Calculated properties

[LDA] alpha-Mg3Sb2, uniaxially strained by +0.5% along [0001]: strain energy per atom = 0.144 meV/atom, uniaxial stress σ (positive in tension) = 0.356 GPa
[PET-MAD-S 1.6 (machine-learned potential)] In2Al2PAs3 (P3m1), (10-10) biaxial strain, ε = -2.4%: strain energy per atom = 11.18 meV/atom, average in-plane stress (σxx + σyy)/2 (tensile > 0) = -3.119 GPa
[r²SCAN] HfO2 (hafnium oxide) (Pca21), uniaxially strained by +1% along [100]: strain energy per atom = 1.103 meV/atom, uniaxial stress σ (positive in tension) = 3.138 GPa
[GGA-PBEsol] YSH (P63/mmc), +2% biaxial strain in the (11-20) plane: strain energy per atom = 7.579 meV/atom, average in-plane stress (σxx + σyy)/2 (tensile > 0) = 4.016 GPa
[r²SCAN] Cd2SnO4 (Pbam), +2.4% biaxial strain in the (100) plane, other dimensions held: strain energy per atom = 14.63 meV/atom, average in-plane stress (σxx + σyy)/2 (tensile > 0) = 7.235 GPa
[PET-MAD-S 1.6 (machine-learned potential)] WC-type MoN (P-6m2), +0.75% shear strain between [1-100] and [11-20]: strain energy per atom = 0.202 meV/atom, shear stress = 0.887 GPa
[GFN1-xTB (tight binding)] B3N2P (I-4m2), (110) biaxial strain, ε = -0.75%: strain energy per atom = 1.619 meV/atom, average in-plane stress (σxx + σyy)/2 (tensile > 0) = -4.476 GPa
[Stillinger-Weber (force field)] wurtzite CdS (P63mc), +1.5% uniaxial strain along [1-100], other dimensions held: strain energy per atom = 2.037 meV/atom, uniaxial stress σ (positive in tension) = 1.749 GPa